Calculated properties

r²SCAN+U run on Ra₂MnCmO₆ (space group Fm3̄m) finished: DOS at the Fermi level (SOC included) = 0.29 per eV per atom
r²SCAN+rVV10 run on Y₆RuTe₅ (space group C2/m) finished: DOS at the Fermi level (SOC included) = 0.39 per eV per atom
DFT-r2SCAN run on HfNbSnC (space group P3̄m1) finished: DOS at the Fermi level (SOC included) = 0.31 per eV per atom
DFT-r2SCAN run on ordered RhSb₀.₅As₀.₅ (space group Pmc2₁) finished: DOS at the Fermi level (SOC included) = 0.40 per eV per atom
DFT-r2SCAN run on Hf₂TiSe₄ (space group C2/m) finished: DOS at the Fermi level (SOC included) = 0.38 per eV per atom
DFT-r2SCAN run on Sr₂LaAu₃ (space group Cmmm) finished: DOS at the Fermi level (SOC included) = 0.66 per eV per atom
DFT-r2SCAN run on UPdSb₂ (space group P4/nmm) finished: DOS at the Fermi level (SOC included) = 0.41 per eV per atom
DFT-r2SCAN run on Mg₄Pd₇Au (space group P1̄) finished: DOS at the Fermi level (SOC included) = 0.36 per eV per atom
DFT-r2SCAN run on V₆FePt (space group Pm3̄) finished: DOS at the Fermi level (SOC included) = 0.66 per eV per atom, E_coh (SOC) = 5.00 eV atom⁻¹
DFT-r2SCAN run on TaRhIr₂ (space group P4/mmm) finished: DOS at the Fermi level (SOC included) = 0.35 per eV per atom, E_coh (SOC) = 7.11 eV atom⁻¹
DFT-r2SCAN run on PtAlO₂ (space group R3̄m) finished: DOS at the Fermi level (SOC included) = 0.11 per eV per atom, E_coh (SOC) = 5.80 eV atom⁻¹
DFT-r2SCAN run on Mg₂PtCu (space group Pmmm) finished: DOS at the Fermi level (SOC included) = 0.29 per eV per atom, E_coh (SOC) = 3.58 eV atom⁻¹